DFT results

| compound | symmetry | system | functional | remark | ΔH relative to Cmcm [meV/atom] |
|---|---|---|---|---|---|
| RbHS (rubidium hydrosulfide) | #160 | at p = 3 GPa | HSE06 hybrid DFT | doubtful: it includes the strain energy of another functional's geometry | 8.860 |